Formula; Symmetry; System; Method; Remark; Result
HgCdSSe; R3m; -; HLE16; -; hole effective mass (harmonic mean over directions) 0.328 m_0
LiICl2; P6_3/mmc; -; r2SCAN+D4; -; hole effective mass (harmonic mean over directions) 0.947 m_0
Ag2CdSiS4; Pmn21; +1.6% biaxial strain in the (010) plane, other dimensions held; DFT (PBEsol); -; "strain-induced change in total energy 4.853 meV/atom; direction-averaged in-plane stress σip (positive for tension) 2.192 GPa"
Ba2TcH7; Cm; +2.25% shear strain between [001] and [010]; HSE06 hybrid DFT; -; calculated band gap 2.67 eV
RbCsSc2Se4; P-6m2; -; G0W0+BSE; -; "lowest direct exciton binding energy 0.448 eV; first bright exciton energy EX 3.013 eV; n_BSE(589 nm) 2.673"
K2AuBr3Cl; Amm2; -; r2SCAN+SOC; -; enthalpy of mixing ΔH_mix from the P4/mmm end members K2AuBr4 and K2AuCl4 0.149 meV/atom
CrFeCoGe; F-43m; -; r2SCAN meta-GGA; doubtful: the cells may be in different spin or electronic states, so their differences needn't come from the stated change; "N(E) within ~0.2 eV of EF 0.954 states/eV per atom; mean Fermi velocity ⟨vF⟩ 2.605 10⁵ m/s; spin polarization near EF -46.40 %; highest spin magnetic moment among all atomic sites 2.677 μB"
ZrGeO4; Cmmm; -0.75% biaxial strain in the (001) plane; r2SCANh; -; calculated band gap 2.93 eV
NOClF4; I4cm; at 3 GPa; rVV10; -; softest optical mode frequency at q = 0 (negative if unstable) 62.45 cm⁻¹
Ba3CuN2O; P4/mmm; -; HSE06 hybrid DFT; doubtful: a missing or small moment may come from starting with too little spin, or none; calculated band gap 0.00 eV
Ca2Rh3As; R-3m; +0.5% biaxial strain parallel to (0001); HSE12s; -; calculated band gap 0.00 eV
Ga4PAsSb2; Pmm2; -; HSE06 hybrid DFT; -; calculated minimum direct band gap 1.012 eV
TiCo2Al2; I4/mmm; -; r2SCAN-L; -; magnetic moment 0.55 μ_B/atom
Rh3In; P6_3/mmc; -; mBEEF; -; N(E) within ~0.2 eV of EF 0.696 states/eV per atom
Hf2N2Se; P63/mmc; +0.75% biaxial strain in the (0001) plane; HSE06 hybrid DFT; -; "calculated minimum direct band gap 2.752 eV; strain-induced change in total energy 1.875 meV/atom; direction-averaged in-plane stress σip (positive for tension) 2.654 GPa"
KAl2F7; Cmmm; -; r2SCAN meta-GGA; -; effective mass of electrons 0.53 m_0
Mg2CdZnTe4; Pmm2; -; DFT-LDA; -; calculated band gap 1.58 eV
HfTiMnRh; P4mm; -; r2SCAN+rVV10; -; "N(E) within ~0.2 eV of EF 0.224 states/eV per atom; mean Fermi velocity ⟨vF⟩ 3.938 10⁵ m/s"
Ti3NiPd2Ge3; Amm2; +1.5% strain applied along the [100] axis; DFT (PBEsol); -; softest optical mode frequency at q = 0 (negative if unstable) 87.79 cm⁻¹
BaMg4Ga2Si; P4/mmm; -; HSE06 hybrid DFT; -; softest optical mode frequency at q = 0 (negative if unstable) 90.80 cm⁻¹
Li2HfZnIn2; I4mm; -; DFT-LDA; -; average volume per atom 16.6 Å3/atom
CsCuI2; P4/nmm; -; MS0; -; hole effective mass (harmonic mean over directions) 0.704 m_0
NaLiPbGeS4; I-4; -; r2SCAN+rVV10+SOC; doubtful: the cell and its end members may not have kept one structure; enthalpy of mixing ΔH_mix from the I-42m end members Li2PbGeS4 and Na2PbGeS4 -1.862 meV/atom
Ba6GeO8; Fm-3m; -; PET-OMat-S+D3(BJ) (machine-learned potential); -; "vL (polycrystal) 4.855 km s⁻¹; polycrystalline transverse sound velocity 2.706 km s⁻¹; Debye temperature from elastic constants 327.1 K"